{"compound": "Zn₂Au₂LaMg", "space_group": "P-3m1, #164", "method": "r2SCAN meta-GGA", "formation energy per atom [eV/atom]": -0.61}
{"compound": "K4HCl2Br", "space_group": "P2/m", "method": "DFT (PBEsol)", "calculated smallest valence-to-conduction band gap at the same k-point [eV]": 3.917}
{"compound": "Sn₂Ca₃O₇", "space_group": "Cmmm, #65", "method": "DFT (PBEsol)", "remark": "without LO-TO splitting", "top zone-centre optical mode [cm⁻¹]": 845}
{"compound": "Zn₂Cd₂MgS₅", "space_group": "Imm2, #44", "system": "+1% biaxial strain in the (001) plane, other dimensions held", "method": "PET-OMat-S (machine-learned potential)", "lowest zone-centre optic mode frequency (negative when imaginary) [cm⁻¹]": 46.05}
{"compound": "Sc₄ZnP₄S", "space_group": "R3m, #160", "method": "DFT (PBEsol)", "remark": "without LO-TO splitting", "top zone-centre optical mode [cm⁻¹]": 399}
{"compound": "BiInO₄", "space_group": "Cmmm, #65", "system": "+0.75% biaxial strain in the (001) plane", "method": "SevenNet-l3i5 (machine-learned potential)", "remark": "without LO-TO splitting", "top zone-centre optical mode [cm⁻¹]": 592}
{"compound": "InGa2PAs2", "space_group": "Imm2", "method": "r2SCAN meta-GGA", "remark": "without LO-TO splitting", "top zone-centre optical mode [cm⁻¹]": 336}
{"compound": "BiAuCaBa", "space_group": "F-43m, #216", "method": "PET-OMAD-S (machine-learned potential)", "polycrystalline longitudinal elastic wave velocity vl [km/s]": 2.564, "aggregate shear-wave velocity VS [km/s]": 1.112, "Debye temperature (elastic) [K]": 119.6}
{"compound": "IrCe₆O₁₂", "space_group": "R-3, #148", "method": "r2SCAN meta-GGA", "formation energy per atom [eV/atom]": -3.31}
{"compound": "SC16 GaAs", "space_group": "Pa-3", "system": "+2.25% biaxial strain in the (111) plane", "method": "BEEF-vdW", "elastic strain energy [meV/atom]": 7.506, "average in-plane stress (tensile positive) [GPa]": 2.430}
{"compound": "TiMoSi", "space_group": "P4/nmm", "method": "DFT-LDA", "mean atomic volume [Å^3/atom]": 14.8}
{"compound": "Sc₆Mg₂O", "space_group": "Fm-3m, #225", "method": "DFT (PBEsol)", "formation energy per atom [eV/atom]": -0.69}
{"compound": "SnNi₂In", "space_group": "P4/mmm, #123", "system": "on the lattice of PdNi2Sn", "method": "r2SCAN meta-GGA", "calculated E_gap [eV]": 0.00}
{"compound": "Hf4C2AsTe", "space_group": "P-6m2", "method": "optB88-vdW", "D(E) averaged from about 0.2 eV below to about 0.2 eV above EF [states/eV per atom]": 0.313}
{"compound": "NbAlBa₂O₆", "space_group": "Fm-3m, #225", "system": "+1.2% uniaxial strain along [111]", "method": "HSE06+BSE", "exciton binding energy (lowest direct state) [eV]": 0.771, "refractive index at λ = 589 nm from the Bethe–Salpeter equation": 2.260}
{"compound": "Co₂Ru₃W", "space_group": "P-6m2, #187", "method": "r2SCAN meta-GGA", "remark": "without LO-TO splitting", "top zone-centre optical mode [cm⁻¹]": 250}